DFT results

Crystal	Case	Functional	Remark	Result
unsupported 8-cation-layer HfO2 (110) slab cleaved from the monoclinic P21/c phase	NH3 coverage of 1 per 38 Å² on each side	r2SCAN+rVV10	not checked against measurements	d_1,2 (cation layers numbered from the surface, mean of both surfaces) 1.267 Å; d_2,3 (cation layers numbered from the surface, mean of both surfaces) 2.247 Å; d_3,4 (cation layers numbered from the surface, mean of both surfaces) 1.430 Å; d_4,5 (cation layers numbered from the surface, mean of both surfaces) 2.161 Å
a free-standing (110) film of 6 cation layers cut from tetragonal (P42/nmc) Hf0.5Zr0.5O2	indexed on a 3.6 × 3.6 × 5.2 Å cell, Hf and Zr in alternate planes, in-plane lattice relaxed, with areas as cut, bare	r2SCAN+rVV10	not checked against measurements	d_1,2 (cation layers numbered from the surface, mean of both surfaces) 2.617 Å; d_2,3 (cation layers numbered from the surface, mean of both surfaces) 2.572 Å; d_3,4 (cation layers numbered from the surface, mean of both surfaces) 2.561 Å
freestanding ZrO2 membrane with (100) faces and 8 cation layers, derived from the tetragonal P42/nmc polymorph	orientation given for a 3.6 × 3.6 × 5.2 Å bulk cell, excess oxygen bound as peroxide, 1 O per 37 Å² cell on each surface	r2SCAN+rVV10	not checked against measurements; it may have no barrier to the lower form; only metastable	d_1,2 (cation layers numbered from the surface, mean of both surfaces) 1.460 Å; d_2,3 (cation layers numbered from the surface, mean of both surfaces) 1.994 Å; d_3,4 (cation layers numbered from the surface, mean of both surfaces) 1.723 Å; d_4,5 (cation layers numbered from the surface, mean of both surfaces) 1.857 Å